First-principles data

crystal; symmetry; system; method; remark; result
ordered Hf0.5Zr0.5O2; Pc; gallium replacing hafnium adjacent to nitrogen replacing oxygen, polar orthorhombic phase, Hf and Zr in alternate (001) planes, charge +1, spin 1/2, on the O site with 2 Hf and 1 Zr at a mean 2.11 Å, about C1 symmetry, nucleus: N with 1 O at 1.38 Å, 1 Ga at 1.92 Å and 1 Zr at 2.40 Å, part of the defect and with the most spin; PBEsol on HSE06 geometries; -; "isotropic ¹⁴N hyperfine coupling a 23.4 MHz; axial ¹⁴N hyperfine coupling b (A∥ = a + 2b) 37.3 MHz; quadrupole coupling eQVzz/h of ¹⁴N -4.73 MHz; net spin on the atom (in its Voronoi cell) 0.726 electrons"
aqueous cleavage of the Si-As bond of SiH2(OH)-AsH2 (a cluster model of arsenic-doped silicon) by HF with H3O⁺; -; 3 further explicit waters, etchant at 1 mol/L, its parts already together, associative path; ωB97M-V/SMD//B3LYP-D4; "this method missed its lab check; the change with temperature is unreliable"; "Gibbs energy barrier at 80 °C (largest rise from the reactants or any minimum reached first) 63.4 kJ/mol; log10 of the Eyring rate per bond in s⁻¹ (80 °C, 1 mol/L of preassociated etchant) 3.5"
(110) face of tungsten, initially clean, with 7.1 Cl per nm² added; -; one impact of a neutral 25 eV Ar atom, incident along the normal, on a line that passes 1.48 Å from Cl 1.9 Å above the top and 0.57 Å from W at the top, slab at 0 K, depths below the host's highest atom, negative above it; r2SCAN molecular dynamics; one trajectory, not a mean; kinetic energy of the slab (at 226.2 fs) 7.70 eV
rutile SnO2; P42/mnm; Ga on Sn's site next to Ga on Sn's site, charge -1, spin 1/2, about Cs symmetry; PBEsol on HSE06 geometries; -; "net spin on all the Ga atoms -0.01 electrons; net spin on all the O atoms 1.03 electrons; net spin on all the Sn atoms -0.02 electrons"
amorphous mixed oxide of indium, gallium and zinc in the atomic proportions 5:1:3; -; "O atom (neighbours Zn at 1.93 Å (which has 4 O), Zn at 1.97 Å (4 O), Zn at 1.98 Å (4 O), In at 2.40 Å (5 O); 3.06 Å from the defect) at an O vacancy (charge 0; the missing O was bonded to 3 In and 1 Zn; nearest metals Zn at 1.7 Å, In at 2.0 Å, In at 2.2 Å, In at 2.8 Å and Zn at 3.0 Å), 1 eV broadening, energy scale calibrated to ZnO's measured peak"; r2SCAN with half a core hole; "not checked against measurements; a learned potential made the glass; it may ionize in a larger cell"; "peak cross-section of the O K-edge absorption (1st of 4 peaks) 0.85 Mb; peak cross-section of the O K-edge absorption (2nd of 4 peaks) 0.98 Mb; peak cross-section of the O K-edge absorption (3rd of 4 peaks) 0.75 Mb; peak cross-section of the O K-edge absorption (4th of 4 peaks) 0.47 Mb"
amorphous mixed oxide of indium, gallium and zinc in the atomic proportions 3:1:2; -; "In atom (bonded to 6 O; 2.75 Å from the defect) at an O vacancy holding two H (charge +2; as one H on metal and a hydroxyl; the missing O was bonded to 1 In and 2 Zn; nearest metals Zn at 1.9 Å, Zn at 2.0 Å, In at 2.1 Å, In at 3.3 Å and Ga at 3.4 Å)"; HSE06 on r2SCAN geometries; "such values missed their lab check, which had only other elements; a learned potential made the glass"; quadrupole coupling C_Q of ¹¹⁵In 387 MHz
amorphous phase of SrTiO3; -; reaction Sr-O + H2 → Sr-H + H-O of one molecule with one Sr-O bond, at one 2.59 Å bond picked as typical, with the attacked Sr bonded to 7 O, and the leaving O to 1 Ti and 3 Sr at angles of 89°, 97° and 110° to the bond; r2SCAN on r2SCAN+rVV10 geometries; "the same calculation in r2SCAN+rVV10 missed its lab check on reaction energies; a learned potential made the glass; other bonds change too; the search is unsure in glasses with a metal; reducing the cations instead may be far more favourable; the attacked bond doesn't fully break"; reaction energy (from the free gas and the empty glass, negative if favourable) 1.32 eV
reaction Ni(Me-amd)2(g) → Ni(s) + CH3NC(CH3)NCH2(g) + CH3CHNCH3(g) + HCN(g) + H2(g); -; Me-amd: N,N'-dimethylacetamidinate; CCSD(T) with measured sublimation enthalpies; -; reaction enthalpy at 298 K 2.02 eV
clean AlN(10-10); -; "reaction AlCl3(g) → AlCl2* + Cl* (dissociative adsorption; AlCl2 goes to the N atom and Cl to the Al atom) at two top atoms that face each other across a trough (bare Al and bare N), 1.23 nm² cell"; rev-vdW-DF2//r2SCAN+rVV10; not checked against measurements; "adsorption energy before reaction (negative if bound) -4.09 eV; reaction energy (from the separated reactants to the product) -3.92 eV"
the aqueous cleavage of the Ge-Si bond of Ge(SiH3)(OH)2-SiH3 (a cluster model of SiGe) by water; -; 6 further explicit waters, in pure water, direct path with no adduct; ωB97M-V/SMD//B3LYP-D4; "this method missed its lab check; ωB97M-V's barriers for Ge and SiGe are far above those from measured etch rates"; "Gibbs energy barrier at 25 °C (largest rise from the reactants or any minimum reached first) 151.5 kJ/mol; log10 of the Eyring rate per bond in s⁻¹ (25 °C, in pure water) -13.7"
Rh atom inserted into amorphous Ta3N5; -; charge +3, mean over cells; r2SCAN+rVV10 on r2SCAN geometries; "not checked against measurements; a learned potential made the glass; charge or spin leaves the guest in some cells; a lower path may be missing"; barrier to migrate 10 Å from its lowest site 2.98 eV
bare GaN(10-10); -; ordered monolayer of the thiol C4H10S (R-SH → RS* + H*, R = butyl, H* on a surface anion), 3.04 molecules per nm², 1 per cell; rev-vdW-DF2; this kind of calculation missed its lab check; monolayer thickness (from the uncoated surface's top atom to the molecules', not counting H) 4.1 Å
a-Ga-Zn-O (cation ratio Ga:Zn = 1:1); -; "H atom (neighbours Zn at 1.64 Å (which has 3 O), Zn at 1.66 Å (3 O); nearest O at 2.47 and 2.57 Å) at an O vacancy with one H 4.0 Å away (charge -1; as H on metal; the missing O was bonded to 2 Ga and 2 Zn; the metals nearest to the vacant site are Ga at 1.3 Å, Zn at 1.8 Å, Zn at 2.1 Å, Zn at 3.2 Å and Zn at 3.4 Å)"; r2SCAN; "such values missed their lab check, which had only other elements; a learned potential made the glass; metals trap two of the electrons"; "quadrupole coupling C_Q of ²H 0.072 MHz; field-gradient asymmetry η 0.36"
gaseous Zr(OMe)4(OMe2); -; name: (dimethyl ether)tetramethoxozirconium; binary-encounter-Bethe (BEB) theory on Hartree-Fock orbitals with an ωB97M-V threshold; not checked against measurements; "total electron-impact ionization cross section at 10 eV 0.161 Å²; total electron-impact ionization cross section at 12 eV 0.779 Å²; total electron-impact ionization cross section at 15 eV 2.88 Å²; total electron-impact ionization cross section at 20 eV 8.27 Å²; total electron-impact ionization cross section at 30 eV 17.4 Å²; total electron-impact ionization cross section at 50 eV 25.8 Å²"
interstitial H in amorphous In-Hf-Zn oxide (In:Hf:Zn = 3:1:2); -; 145-atom sample no. 6, Fermi level at the conduction band minimum, against ½H2; HSE06; "a learned potential made the glass; the activation energy is too high, to judge by measurements on In-Ga-Zn oxides; corrected for the glass's own relaxation"; lowest formation energy plus long-range migration barrier (charge +1) 0.45 eV
three-Ga-backed N dangling-bond trap near the Al2O3-on-GaN(0001) interface; -; 1.0 Å into the GaN from interface 2, the N face, (000-1), of GaN against Al2O3, total charge 0, reaction: N-H + H′2 → N-H′ + HH′; r2SCAN + transition-state theory with a kT/h prefactor; "one path at one site in one model; not checked against measurements"; "log10 of the zero-point-corrected forward rate per second (at 125 °C) -24.7; log10 of the zero-point-corrected forward rate per second (at 400 °C) -9.1; log10 of the zero-point-corrected reverse rate per second (at 125 °C) -24.7; log10 of the zero-point-corrected reverse rate per second (at 400 °C) -9.1"
intermediate 1 in the scission of the W-O bond of WO3 (cluster model WO2(OH)-OWO2OH) by the HF2⁻ anion in an aqueous medium; -; "4 further explicit waters, etchant at 1 mol/L, a path on which the metal first binds the new group; at this point: with the bond whole and a new group other than water on the metal"; ωB97M-V/SMD//B3LYP-D4; -; "W-O Wiberg bond order (bond to the leaving group) 0.88; intrinsic atomic orbital charge on the central W 2.09 e; intrinsic atomic orbital charge on the leaving O -0.81 e; W-F Wiberg bond order (new bond) 0.56"
single Co adatom at a triangular-microfacet step edge (B step) on the (111) face of Au; -; -; transition-state theory on PBEsol with r2SCAN+rVV10's prefactor; the same calculation in r2SCAN+rVV10 missed its lab check on barriers; "rate per path of descending the step by a hop (25 °C) 2900 s⁻¹; rate per path of descending the step by a hop (100 °C) 190000 s⁻¹; rate per path of descending the step by a hop (250 °C) 2.2e+07 s⁻¹; rate per path of descending the step by a hop (400 °C) 3.1e+08 s⁻¹"
GaSb; F-43m; in shear on (111) along [1-10], other stresses relaxed; r2SCAN; -; "strain energy (at 21% shear strain) 101.6 meV/atom; strain energy (at 24.5% shear strain) 132.0 meV/atom; strain energy (at 28% shear strain) 163.5 meV/atom; strain energy (at 31.5% shear strain) 195.2 meV/atom; strain energy (at 35% shear strain) 225.7 meV/atom"
IrSi; Pnma; migration of the helium interstitial, on the way He takes a site of Si and pushes that atom out, in the fastest direction, along [010], under 1 bar of He, as if the solution stayed dilute and no compound formed; r2SCAN + harmonic transition-state theory; "not checked against measurements; the barrier within one plane is at rougher settings; one hop wasn't confirmed by a DFT saddle, so a barrier may be higher"; "log10 of the permeability in atoms/(m s) (100 °C) -45.2; log10 of the permeability in atoms/(m s) (400 °C) -17.8; log10 of the permeability in atoms/(m s) (800 °C) -5.1"
clean GaAs(001)-β2(2×4); -; reaction CBr4(g) → CBr3* + Br* (dissociative adsorption) at the two atoms of one dimer (bare As and bare As), the dimer is a top one, 2.55 nm² cell; ωB97M-V//r2SCAN+rVV10; not checked against measurements; reaction energy (from the separated reactants to the product) -1.02 eV
monoclinic Ga2O3; -; carbon replacing oxygen adjacent to magnesium replacing gallium, charge +2, spin 1/2, on the O site with 3 Ga at a mean 1.91 Å and the Ga site with 6 O at a mean 2.00 Å, about C1 symmetry, nucleus: O with 1 C at 1.40 Å and 2 Ga at 1.95 to 2.05 Å, 1.4 Å from the atom with the most spin; r2SCAN on HSE06 geometries; in a test radical the isotropic part was over 25% off the all-electron value; "isotropic ¹⁷O hyperfine coupling a -35.0 MHz; axial ¹⁷O hyperfine coupling b (A∥ = a + 2b) -16.1 MHz"
ordered Mg0.125Zn0.875Se; F-43m; arsenic replacing selenium, an ordered alloy, on the 16e site with 4 Zn neighbours at a mean 2.47 Å, with the pure elements as reservoirs; HSE06; not checked against measurements; "formation energy with Fermi level in mid gap 1.96 eV; most stable charge with Fermi level in mid gap -1 e; formation energy with Fermi level at valence band top (charge +1) 2.18 eV; formation energy with Fermi level at valence band top (charge 0) 2.54 eV; formation energy with Fermi level at valence band top (charge -1) 3.20 eV"
Si-Si bond scission of the silicon model cluster SiH3-SiH3 by F⁻ in water; -; 4 further explicit waters, etchant at 1 mol/L, associative path; ωB97M-V/SMD//B3LYP-D4; this method missed its lab check; "Gibbs energy of the reactant complex relative to the separated reactants (25 °C) 27.6 kJ/mol; Gibbs energy of the first transition state relative to the separated reactants (Si-F forms, 25 °C) 62.1 kJ/mol; Gibbs energy of the first intermediate relative to the separated reactants (adduct, 25 °C) 49.7 kJ/mol; Gibbs energy of the second intermediate relative to the separated reactants (with the bond broken and a new group on the center, 25 °C) 75.1 kJ/mol; Gibbs energy of the third intermediate relative to the separated reactants (with the bond broken and a new group on the center, 25 °C) 75.3 kJ/mol; Gibbs energy of the fourth transition state relative to the separated reactants (H transfer, 25 °C) 77.4 kJ/mol"